DFT results

Formula  System  Functional  Remark  Result
diffusion of the interstitial H in bulk diamond-cubic Si  charge +1  DD-PBE0  not checked against measurements; no finite-size charge correction  migration barrier Em 0.46 eV
diffusion of the pair of substitutional Cu and a vacancy on Ti sites along the Σ5 (310)[001] symmetric tilt grain boundary in rock-salt TiN  -  r2SCAN  not checked against measurements  diffusion barrier along [001] 3.00 eV; diffusion barrier along [1-30] 3.07 eV; minimum migration barrier over directions, relative to the bulk value 0.09 eV; migration barrier in the easiest direction minus the bulk's, plus the segregation energy -1.45 eV